Calculated properties

We ran GGA-PBEsol on orthorhombic Fe-Co-Ni compound Fe₁₄CoNi [Cmmm, No. 65] (-1% isotropic strain within the (001) plane) and found that its density of states N(E) averaged over approximately E_F ± 0.4 eV is 0.950 states/eV per atom, its spin polarization around the Fermi energy is 4.71 %, its largest single-site spin moment (m_max) is 2.376 μB and its direction-averaged in-plane stress σ_ip (positive for tension) is -4.005 GPa.
When Sb2PI [P3m1] is calculated with r2SCAN+rVV10, the density of states N(E) averaged over approximately E_F ± 0.4 eV is 0.410 states/eV per atom.
We ran DFT-LDA on cubic CoSe2 [Pa-3] and found that its density of states N(E) averaged over approximately E_F ± 0.4 eV is 0.711 states/eV per atom and its largest single-site spin moment (m_max) is 0.000 μB.
When Sn2Si4C3Ge3 [P3m1] is calculated with GGA-PBEsol, the density of states N(E) averaged over approximately E_F ± 0.4 eV is 0.220 states/eV per atom.
When TaMo2C3 [P-6m2] (+1.6% uniaxial strain along [0001]) is calculated with PBE+SOC, the density of states N(E) averaged over approximately E_F ± 0.4 eV is 0.401 states/eV per atom.
When hexagonal nickel silicide (Ni₇Si₄) [P6̄m2, No. 187] (+1.5% isotropic strain within the (0001) plane) is calculated with GGA-PBEsol, the density of states N(E) averaged over approximately E_F ± 0.4 eV is 0.498 states/eV per atom, the total energy per atom referenced to zero strain is 7.117 meV atom⁻¹ and the direction-averaged in-plane stress σ_ip (positive for tension) is 6.898 GPa.
When orthorhombic cadmium tin selenide (CdSn₅Se₆) [Cmm2, No. 35] (+1% strain along [010], no Poisson relaxation) is calculated with rVV10, the density of states N(E) averaged over approximately E_F ± 0.4 eV is 0.176 states/eV per atom, the total energy per atom referenced to zero strain is 0.548 meV atom⁻¹ and the σ_uniaxial (tensile > 0) is 0.634 GPa.
We ran GGA-PBEsol on orthorhombic Lu-Co-Sn compound Lu₄CoSn₈ [Pmm2, No. 25] (+1% (001) biaxial strain, out-of-plane dimension fixed) and found that its density of states N(E) averaged over approximately E_F ± 0.4 eV is 0.508 states/eV per atom, its total energy per atom referenced to zero strain is 2.290 meV atom⁻¹ and its direction-averaged in-plane stress σ_ip (positive for tension) is 1.679 GPa.
When pyrite-type palladium diselenide is calculated with RPBE, the density of states N(E) averaged over approximately E_F ± 0.4 eV is 0.593 states/eV per atom.
We ran PW91 on hexagonal Sr-Ag-Zn compound Sr₂Ag₅Zn₅ [P6mm, No. 183] (+1.5% isotropic strain within the (0001) plane) (remark: doubtful) and found that its density of states N(E) averaged over approximately E_F ± 0.4 eV is 0.461 states/eV per atom.
When trigonal Ag-Cu-Sn compound AgCu₅Sn₆ [P3̄m1, No. 164] is calculated with GGA-PBEsol, the density of states N(E) averaged over approximately E_F ± 0.4 eV is 0.326 states/eV per atom.
We ran LAK on monoclinic hafnium niobium oxide (HfNb₃O₈) [C2/m, No. 12] and found that its density of states N(E) averaged over approximately E_F ± 0.4 eV is 0.515 states/eV per atom.
We ran AM05 on hexagonal lead germanide (PbGe₂) [P6̄m2, No. 187] (keeping the SnGe₂ lattice) and found that its density of states N(E) averaged over approximately E_F ± 0.4 eV is 0.197 states/eV per atom.
When trigonal ReSTe [P3m1, No. 156] is calculated with GGA-PBE, the density of states N(E) averaged over approximately E_F ± 0.4 eV is 0.699 states/eV per atom.
We ran GGA-PBE on orthorhombic copper nickel oxide (CuNiO₂) [Pmmm, No. 47] and found that its density of states N(E) averaged over approximately E_F ± 0.4 eV is 0.436 states/eV per atom and its largest single-site spin moment (m_max) is 1.365 μB.
When Ti3P-type Ta₃Si is calculated with r²SCAN, the density of states N(E) averaged over approximately E_F ± 0.4 eV is 0.542 states/eV per atom.